{"compound": "MgLa₃Y₂ (101)", "space_group": "P4/mmm, No. 123", "system": "thickness t = 10.6 Å", "method": "LDA", "work function φ [eV]": 3.24}
{"compound": "RuPtNi₂ (110)", "space_group": "P4/mmm, No. 123", "system": "thickness t = 9.3 Å", "method": "r2SCAN", "work function φ [eV]": 5.06}
{"compound": "U₂Pd₂Sn (100)", "space_group": "P4/mbm, No. 127", "system": "thickness t = 7.4 Å", "method": "r2SCAN", "work function φ [eV]": 3.23}
{"compound": "MgLa₂Y (110)", "space_group": "P4mm, No. 99", "system": "thickness t = 10.4 Å", "method": "MS-B86bl", "work function φ [eV]": 2.87}
{"compound": "TiBi2", "space_group": "Fddd", "system": "(010) surface, 5.1 Å film", "method": "HISS", "work function φ [eV]": 4.17}
{"compound": "PtSeTe (010)", "space_group": "P2₁/m, No. 11", "system": "thickness t = 3.9 Å", "method": "PBEsol", "work function φ [eV]": 4.29}
{"compound": "Mn₂CoNi (100)", "space_group": "I-4m2, No. 119", "system": "thickness t = 5.2 Å", "method": "r2SCAN", "remark": "doubtful", "work function φ [eV]": 4.02}
{"compound": "Rh₄NiZn (100)", "space_group": "C2/m, No. 12", "system": "thickness t = 13.0 Å", "method": "MS-B86bl", "work function φ [eV]": 4.86}